[r2SCAN+rVV10] C8H18Cl2N2O2Zn (P-1): elastic tensor component C11 = 36.1 GPa, elastic tensor component C12 = 7.8 GPa, elastic tensor component C13 = 5.8 GPa, elastic tensor component C22 = 20.8 GPa, elastic tensor component C23 = 13.4 GPa, elastic tensor component C33 = 21.9 GPa
[r2SCAN] Sr3P3N7 (P2/c): ratio of bulk to shear moduli (K/G) = 1.88, speed of longitudinal sound waves = 6.43 km/s, shear-wave speed c_s = 3.58 km/s, average elastic wave velocity v_m = 3.99 km/s, characteristic Debye temperature Θ = 499 K, minimum lattice thermal conductivity κ_min = 1.3 W/(m·K)
[r2SCAN+U+rVV10] NaW6CCl18 (P1): J_s = 0.056 T
[r2SCAN] Sr2Ag2Ge (strontium silver germanide) (C2/c): plasma frequency = 1.42 eV, v_F,rms = 3.79 ×10⁵ m/s, electrical resistivity times electron MFP = 99.6 ×10⁻¹⁶ Ω m², min. plasma freq. = 1.11 eV, maximum plasma energy ħω_p = 1.82 eV, figure of merit ρλ along the optimal transport axis = 67.4 ×10⁻¹⁶ Ω m²
[r2SCAN+rVV10] Ba2LaAl2P4 (barium lanthanum aluminum phosphide) (C2/m): electronic DOS at the Fermi energy = 0.39 per eV per atom
[r2SCAN+rVV10] Li3TlTh2Te6 (C2/m): average volume of lithium atoms by Bader partitioning = 4.5 Å³, average volume of thallium atoms by Bader partitioning = 29.9 Å³, average volume of thorium atoms by Bader partitioning = 24.2 Å³, average volume of tellurium atoms by Bader partitioning = 47.3 Å³
[r2SCAN] Bi6TaO12 (bismuth tantalum oxide) (R-3): 450 nm reflectance = 18 %, 550 nm reflectance = 16 %, 633 nm reflectance = 15 %, 650 nm reflectance = 14 %
[r2SCAN] V6NiGe (Pm-3): plasma frequency = 3.30 eV, v_F,rms = 2.33 ×10⁵ m/s, electrical resistivity times electron MFP = 11.2 ×10⁻¹⁶ Ω m², transport spin polarization P_t = -13 %
[r2SCAN] La2Pd4Sn3Si (lanthanum palladium tin silicide) (P-4m2): V/N = 22 Å³/atom
[r2SCAN] AlVO4-type AlPO4: enthalpy of formation = -2.8 eV atom⁻¹ [observed: AlPO4 (phase not stated): formation enthalpy = -1733.8 kJ/mol, or -2.9949 eV/atom (single crystal, 298 K)]
[r2SCAN+SOC] Cr5Ga (Cmmm): spin-only magnetisation = 0.43 T
[r2SCAN] KNaAl2H8 (R-3m): enthalpy of formation = -0.2 eV atom⁻¹
[r2SCAN+U] Cd2FeNpO6 (cadmium iron neptunium oxide) (P-1): V/N = 13 Å³/atom
[r2SCAN] Rb2PtH4 (rubidium platinum hydride) (P4_2/mnm): VB1–VB2 splitting = 0.00 eV
[r2SCAN] Ti4SnSiN2 (P-6m2): V/N = 13 Å³/atom
[r2SCAN+SOC] Ag2Mg3F8 (silver magnesium fluoride) (C2/m): r2SCAN gap with SOC = 2.89 eV
[r2SCAN] CaCuPtO4 (calcium copper platinum oxide) (C2/c): atomisation energy per atom including spin-orbit effects = 4.67 eV atom⁻¹
[r2SCAN] Ba-Sr compound BaSr (Cmmm): enthalpy of formation = 0.0 eV atom⁻¹
[r2SCAN+rVV10 shifted to the HSE06 gap] C15H7FO2 (P-1): energy at which direct absorption first reaches 1 per micrometre = 2.83 eV, calculated optical absorption onset relative to E_g = 0.05 eV, energy at which direct absorption first reaches 10 per micrometre = 3.29 eV, direct absorption coefficient at 589 nm = 0.00 per μm, ideal solar cell efficiency for a 0.5 μm thick absorber with direct absorption only = 6.4 %
[r2SCAN] Zr-Pt-Ga compound Zr2PtGa3 (Fmmm): average volume of zirconium atoms by Bader partitioning = 14.7 Å³, average volume of platinum atoms by Bader partitioning = 23.7 Å³, average volume of gallium atoms by Bader partitioning = 17.2 Å³
[r2SCAN] Ti2NbSi6 (titanium niobium silicide) (C222): elastic tensor component C11 = 348 GPa, elastic tensor component C12 = 54.7 GPa, elastic tensor component C13 = 58.0 GPa, elastic tensor component C22 = 358 GPa, elastic tensor component C23 = 48.3 GPa, elastic tensor component C33 = 439 GPa
[r2SCAN] In2ZrF11 (indium zirconium fluoride) (Ibam): average volume of indium atoms by Bader partitioning = 10.8 Å³, average volume of zirconium atoms by Bader partitioning = 9.4 Å³, average volume of fluorine atoms by Bader partitioning = 14.0 Å³
[r2SCAN] RbFeTiS3 (rubidium iron titanium sulfide) (Cmcm): energy separation to the next valence band of the same spin = 0.01 eV
[r2SCAN] Ca-Hf-Pd compound CaHf2Pd3 (P4/mmm): ε′(633 nm) = -3.1, imaginary part of the dielectric constant at a wavelength of 633 nm = 11